Simulation summary

crystal  symmetry  theory  result
Ti<sub>5</sub>As<sub>4</sub>  P6<sub>3</sub>/mcm, hexagonal  r2SCAN meta-GGA  net magnetization 0.00 μB per atom
Ta<sub>4</sub>GeC<sub>3</sub>  R-3m, rhombohedral  r2SCAN meta-GGA  average volume per atom 12.8 Å3/atom
Pt<sub>4</sub>Ni<sub>9</sub>SiTe<sub>25</sub>(0001) surface  P3, trigonal  the study of adsorption in HSE06 (starting from r²SCAN's structures)  ΔE_H* (HSE06) -0.59 eV; ΔE_S* (HSE06) -0.35 eV; E<sub>ads</sub>(H) − E<sub>ads</sub>(S) (HSE06) -0.24 eV
Ag3InF6  P-31c  HSE06 hybrid DFT  theoretical E<sub>g</sub>^dir 2.69 eV